AgBa₂O₃ (Immm)
functional: MACE-MPA-0 (machine-learned potential)
volume per atom: 19.0 Å³/atom

Al₂Mg₂S₃Te₂ (P3̄m1), -2.4% biaxial strain in the (0001) plane
functional: MACE-MPA-0+D3(BJ) (machine-learned potential)
volume per atom: 22.9 Å³/atom

Ga2S2Se (Cc), -3% biaxial strain in the (001) plane
functional: PET-OMat-S (machine-learned potential)
volume per atom: 23.2 Å³/atom

InPrSe₂ (Amm2)
functional: PET-OMat-S (machine-learned potential)
volume per atom: 26.4 Å³/atom

AgAuCaIn (F4̄3m)
functional: GGA-PBEsol
volume per atom: 20.6 Å³/atom

CoLa₂NiSe₆ (R3̄)
functional: rSCAN
volume per atom: 21.5 Å³/atom

γ-molybdenum monocarbide, +2% biaxial strain in the (0001) plane
functional: r2SCAN+rVV10
volume per atom: 10.7 Å³/atom

Hf₂S₄Se₂Sn (P3̄m1)
functional: vdW-DF-cx
volume per atom: 23.1 Å³/atom

Ag₅Ir₂ (C2/m)
functional: HSEsol+SOC
volume per atom: 16.0 Å³/atom

Mo2IrSi3 (P4/mmm), +1% biaxial strain in the (110) plane
functional: r²SCAN
volume per atom: 13.6 Å³/atom

Cs₃KLi₂P₂ (Pm)
functional: AM05
volume per atom: 33.5 Å³/atom

BiGe₂SbTe₅ (R3m)
functional: r2SCAN+rVV10
volume per atom: 31.1 Å³/atom